DFT results

BaRaPdO₃ in C2/c, #15 / r2SCAN (remark: doubtful: the cell and its end members may not have kept one structure) / ΔH_mix relative to Ra₂PdO₃ (Immm) and Ba₂PdO₃ (Immm) 5.582 meV atom⁻¹